Within MACE-MPA-0 (machine-learned potential), La2PtSiO6 [R-3] is found to have an average volume per atom of 12.7 Å³ per atom.